Simulation summary

Mo3RuCo2Si3 (No. 156), nickel incorporated on the silicon sublattice (NiSi) (next to 3 Co, 3 Mo, 1 Ru and 3 Si), substituted fraction x = 1/12 by PBEsol -> energy of substitution 1.99 eV
triclinic BiNbO4, sulfur incorporated on the oxygen sublattice (SO) (site 6 of 8), substituted fraction x = 1/16 by HSE06 (remark: doubtful) -> energy of substitution 3.31 eV
In5AlP5Sb (P3m1), Ge substituting for P (site 2 of 5), 1 in 15 by MACE-MPA-0+D3(BJ) (machine-learned potential) -> energy of substitution 0.90 eV
SiO2 (No. 2), magnesium incorporated on the silicon sublattice (MgSi) (site 2 of 2), substituted fraction x = 1/12 by r2SCAN -> energy of substitution 7.07 eV
FeMnAl2 (No. 123), ruthenium incorporated on the iron sublattice (RuFe), substituted fraction x = 1/8 by SevenNet-l3i5 (machine-learned potential) -> energy of substitution -0.39 eV
YRuP (No. 189), nickel incorporated on the ruthenium sublattice (NiRu), substituted fraction x = 1/9 by PBEsol -> energy of substitution 0.29 eV
Ti4InGeN2 (No. 187), carbon incorporated on the nitrogen sublattice (CN), substituted fraction x = 1/8 by SevenNet-0 (machine-learned potential) -> energy of substitution 1.44 eV
Pb2CdSeTe2 (No. 164), arsenic incorporated on the tellurium sublattice (AsTe), substituted fraction x = 1/8 by optB88-vdW (remark: doubtful: it includes the strain energy of another functional's geometry) -> energy of substitution 1.37 eV